DFT results

Compound & Symmetry & Case & observed & Functional & Result \\
\hline
AlN & P-6m2 & - & AlN (P63mc): density = 3.3 g/cm³ (ceramic, 99% purity) & PBE & D$_{calc}$ 3.781 g/cc; nearest-neighbor distance averaged over all atoms 2.086 Å; unit-cell edge length a 2.837 Å; unit-cell edge length c 2.583 Å; shortest Al–X distance (X any atom) 2.086 Å \\
BaSr$_{2}$Hf$_{3}$O$_{9}$ & P$\bar{3}$m1, No. 164 & - & - & PBEsol & D$_{calc}$ 7.832 g/cc; nearest-neighbor distance averaged over all atoms 2.222 Å; unit-cell edge length a 5.832 Å; unit-cell edge length c 7.140 Å; average nearest-neighbor distance at the 6-coordinate Hf site 2.062 Å \\
HfZr$_{2}$SiO$_{8}$ & I$\bar{4}$, No. 82 & - & - & PBEsol & D$_{calc}$ 6.781 g/cc; nearest-neighbor distance averaged over all atoms 1.882 Å; unit-cell edge length a 4.940 Å; unit-cell edge length c 10.38 Å; average nearest-neighbor distance at the 4-coordinate Si site 1.673 Å \\
MgAl3B8 & C2/m & - & - & PBEsol & D$_{calc}$ 3.086 g/cc; nearest-neighbor distance averaged over all atoms 1.948 Å; unit-cell edge length a 10.44 Å; unit-cell parameter b 6.554 Å; unit-cell edge length c 7.976 Å; lattice angle β of the conventional cell 130.9 ° \\
In$_{2}$P$_{3}$ & C2/m, No. 12 & - & - & PBEsol & D$_{calc}$ 4.740 g/cc; nearest-neighbor distance averaged over all atoms 2.400 Å; unit-cell edge length a 5.837 Å; unit-cell parameter b 17.26 Å; unit-cell edge length c 4.661 Å; lattice angle β of the conventional cell 105.8 ° \\
cadmium indium telluride & Fmm2, No. 42 & - & CdIn2Te4 (tetragonal, I-4): density = 5.88 g/cm³ & r2SCAN & D$_{calc}$ 5.589 g/cc; nearest-neighbor distance averaged over all atoms 2.827 Å \\
pyrochlore La2Ti2O7 & Fd-3m & +1.5% uniaxial strain along [110] & unstrained La2Ti2O7 (monoclinic layered perovskite, P21): density = 5.78 g/cm³ (theoretical density from unit cell) & PBE & D$_{calc}$ 5.564 g/cc; nearest-neighbor distance averaged over all atoms 2.076 Å; shortest Ti nearest-neighbour distance 1.996 Å; longest Ti bond length in the first coordination shell 2.031 Å; average Poisson strain -0.418 % \\
carbon dioxide & P6$_{2}$22, No. 180 & - & CO2 (solid, Pa-3): density = 1.53 g/cm³ (solid) & LDA & D$_{calc}$ 3.093 g/cc; nearest-neighbor distance averaged over all atoms 1.376 Å; unit-cell edge length a 4.213 Å; unit-cell edge length c 4.611 Å; shortest C–X distance (X any atom) 1.376 Å \\
In2AlSb3 & Cm & Cm order with 39% unlike pairs & - & PBEsol & D$_{calc}$ 5.257 g/cc; nearest-neighbor distance averaged over all atoms 2.743 Å; unit-cell edge length a 14.99 Å; unit-cell parameter b 4.531 Å; unit-cell edge length c 12.79 Å; lattice angle β of the conventional cell 115.2 ° \\
AgBGe & P6$_{3}$/mmc, No. 194 & - & - & PBEsol & D$_{calc}$ 7.191 g/cc; nearest-neighbor distance averaged over all atoms 2.319 Å; unit-cell edge length a 3.521 Å; unit-cell edge length c 8.231 Å; average nearest-neighbor distance at the 3-coordinate Ge site 2.033 Å \\
InB3N4 & Pmm2 & - & - & PBE+D3(BJ) & D$_{calc}$ 3.778 g/cc; nearest-neighbor distance averaged over all atoms 1.491 Å; unit-cell edge length a 2.654 Å; unit-cell parameter b 6.088 Å; unit-cell edge length c 5.530 Å; average nearest-neighbor distance at the 3-coordinate In site 1.987 Å \\
YAl$_{3}$N$_{4}$ & Cm, No. 8 & - & - & PBE & D$_{calc}$ 3.770 g/cc; nearest-neighbor distance averaged over all atoms 1.943 Å; unit-cell edge length a 11.92 Å; unit-cell parameter b 3.292 Å; unit-cell edge length c 5.763 Å; lattice angle β of the conventional cell 118.4 ° \\
GeSi$_{4}$C$_{5}$ & R3m, No. 160 & - & - & PBE & D$_{calc}$ 3.737 g/cc; nearest-neighbor distance averaged over all atoms 1.907 Å; unit-cell edge length a 3.131 Å; unit-cell edge length c 38.47 Å; average nearest-neighbor distance at the 4-coordinate Ge site 1.961 Å \\
Pb$_{2}$LaNbO$_{6}$ & Pmm2, No. 25 & - & - & r2SCAN+rVV10 & D$_{calc}$ 7.235 g/cc; nearest-neighbor distance averaged over all atoms 2.082 Å; unit-cell edge length a 3.982 Å; unit-cell parameter b 7.968 Å; unit-cell edge length c 5.369 Å; average nearest-neighbor distance at the 5-coordinate La site 2.318 Å \\
GaBNSb & R3m, No. 160 & - & - & rev-vdW-DF2 & D$_{calc}$ 5.835 g/cc; nearest-neighbor distance averaged over all atoms 1.859 Å; unit-cell edge length a 3.495 Å; unit-cell edge length c 17.46 Å; mean radius of the first coordination shell around the boron site 1.540 Å \\
HfGeN$_{2}$ & P4/mmm, No. 123 & - & - & PBEsol & D$_{calc}$ 10.04 g/cc; nearest-neighbor distance averaged over all atoms 2.250 Å; unit-cell edge length a 3.182 Å; unit-cell edge length c 4.557 Å; average nearest-neighbor distance at the 6-coordinate Ge site 2.260 Å \\
BaSrZrTiO$_{6}$ & F$\bar{4}$3m, No. 216 & (001) in-plane biaxial strain of -1% & - & r2SCAN & D$_{calc}$ 5.768 g/cc; nearest-neighbor distance averaged over all atoms 2.150 Å; shortest O nearest-neighbour distance 1.952 Å; longest O bond length in the first coordination shell 2.100 Å; (001) out-of-plane strain 0.608 % \\
KLiSe$_{2}$ & P6$_{3}$/mmc, No. 194 & - & - & PBEsol & D$_{calc}$ 3.144 g/cc; nearest-neighbor distance averaged over all atoms 2.709 Å; unit-cell edge length a 4.494 Å; unit-cell edge length c 12.32 Å; mean radius of the first coordination shell around the selenium site 2.387 Å \\
Al$_{4}$TeSe$_{2}$S & P3m1, No. 156 & - & - & PBE+D3(BJ) & D$_{calc}$ 3.525 g/cc; nearest-neighbor distance averaged over all atoms 2.472 Å; unit-cell edge length a 3.771 Å; average nearest-neighbor distance at the 4-coordinate Al site 2.498 Å \\
Pt$_{2}$GeSi & P2$_{1}$/m, No. 11 & - & - & PBEsol & D$_{calc}$ 13.10 g/cc; nearest-neighbor distance averaged over all atoms 2.440 Å; unit-cell edge length a 5.654 Å; unit-cell parameter b 3.654 Å; unit-cell edge length c 6.023 Å; lattice angle β of the conventional cell 90.30 ° \\
MgZr$_{2}$As$_{3}$Cl & P4/mmm, No. 123 & - & - & PBEsol & D$_{calc}$ 5.140 g/cc; nearest-neighbor distance averaged over all atoms 2.632 Å; unit-cell edge length a 3.793 Å; unit-cell edge length c 10.48 Å; mean radius of the first coordination shell around the arsenic site 2.703 Å \\
Na$_{2}$CaH$_{2}$Cl$_{2}$ & P4/mmm, No. 123 & - & - & PBE+D3(BJ) & D$_{calc}$ 1.675 g/cc; nearest-neighbor distance averaged over all atoms 2.514 Å; unit-cell edge length a 4.141 Å; unit-cell edge length c 9.195 Å; average nearest-neighbor distance at the 8-coordinate Na site 2.990 Å \\
ScIn$_{2}$YN$_{4}$ & C2/m, No. 12 & - & - & r2SCAN & D$_{calc}$ 6.770 g/cc; nearest-neighbor distance averaged over all atoms 2.306 Å; unit-cell edge length a 10.78 Å; unit-cell parameter b 3.341 Å; unit-cell edge length c 5.805 Å; lattice angle β of the conventional cell 100.2 ° \\
InB$_{5}$AsSb$_{5}$ & Cm, No. 8 & - & - & r2SCAN & D$_{calc}$ 5.997 g/cc; nearest-neighbor distance averaged over all atoms 2.263 Å; unit-cell edge length a 16.73 Å; unit-cell parameter b 3.733 Å; unit-cell edge length c 7.773 Å; lattice angle β of the conventional cell 103.4 ° \\
LiVCl$_{4}$ & I4$_{1}$md, No. 109 & - & - & PBEsol & D$_{calc}$ 2.828 g/cc; nearest-neighbor distance averaged over all atoms 2.341 Å; unit-cell edge length a 8.020 Å; unit-cell edge length c 7.292 Å; average nearest-neighbor distance at the 3-coordinate Cl site 2.422 Å \\
Pb$_{2}$GeSn & R3m, No. 160 & - & - & PBEsol & D$_{calc}$ 7.321 g/cc; nearest-neighbor distance averaged over all atoms 2.775 Å; unit-cell edge length a 4.542 Å; unit-cell edge length c 23.07 Å; average nearest-neighbor distance at the 4-coordinate Pb site 2.890 Å \\
O$_6$RuSnSr$_2$ & Fm-3m, no. 225 & - & - & PBEsol & D$_{calc}$ 6.397 g/cc; nearest-neighbor distance averaged over all atoms 2.147 Å; unit-cell edge length a 7.989 Å; average nearest-neighbor distance at the 6-coordinate Ru site 1.970 Å \\
NbReTe$_{4}$ & P$\bar{6}$m2, No. 187 & - & - & rev-vdW-DF2 & D$_{calc}$ 8.431 g/cc; nearest-neighbor distance averaged over all atoms 2.753 Å; unit-cell edge length a 3.654 Å; unit-cell edge length c 13.45 Å; average nearest-neighbor distance at the 6-coordinate Nb site 2.798 Å \\
Bi$_{4}$PO$_{4}$I & C2/m, No. 12 & - & - & PBE & D$_{calc}$ 8.540 g/cc; nearest-neighbor distance averaged over all atoms 2.425 Å; unit-cell edge length a 12.96 Å; unit-cell parameter b 3.907 Å; unit-cell edge length c 8.367 Å; lattice angle β of the conventional cell 103.9 ° \\
TaSi$_{5}$C$_{4}$Ge$_{2}$ & P3m1, No. 156 & - & - & PBEsol & D$_{calc}$ 5.317 g/cc; nearest-neighbor distance averaged over all atoms 1.982 Å; unit-cell edge length a 3.195 Å; unit-cell edge length c 18.18 Å; average nearest-neighbor distance at the 3-coordinate Ta site 2.079 Å \\
vanadium disulfide & P6$_{3}$mc, No. 186 & - & - & rev-vdW-DF2 & D$_{calc}$ 3.768 g/cc; nearest-neighbor distance averaged over all atoms 2.342 Å; unit-cell edge length a 3.160 Å; unit-cell edge length c 11.73 Å; average nearest-neighbor distance at the 6-coordinate V site 2.343 Å \\
fluorite-type cobalt disilicide & - & (110) in-plane biaxial strain of -0.75% & unstrained CoSi2 (cubic, Fm-3m): density = 4.9 g/cm³ (298 K) & PBEsol & D$_{calc}$ 5.144 g/cc; nearest-neighbor distance averaged over all atoms 2.289 Å; shortest Co nearest-neighbour distance 2.289 Å; longest Co bond length in the first coordination shell 2.299 Å; (110) out-of-plane strain 0.620 % \\